Simulation summary

formula, space group, system, method, remark, result
Ni2Al3, P-3m1, Ru on the Ni site, RPBE + defect scattering theory, not checked against measurements, Tr(Δρ0)/(3c) (c → 0) 8.78 μΩ cm per at.%
CoSi (cobalt monosilicide), P213, Ag on the Si site, PBEsol + defect scattering theory, "not checked against measurements; only the initial slope, as a whole at.% may add far less; may not be converged with the cell's size; it's magnetic in only some functionals", dρ_0/dc (c → 0) 559 μΩ cm per at.%
NiAl, Pm-3m, off-center C on Ni's site, RPBE + defect scattering theory, not checked against measurements, dρ_0/dc (c → 0) 12.9 μΩ cm per at.%
Pt2Al3, P-3m1, C at an interstitial site, r2SCAN + defect scattering theory, not checked against measurements, "Tr(Δρ0)/(3c) (c → 0) 46.2 μΩ cm per at.%; dilute-limit defect resistivity per at.% for current along a 32.2 μΩ cm per at.%; Δρ0,c per at.% in the dilute limit 74.2 μΩ cm per at.%"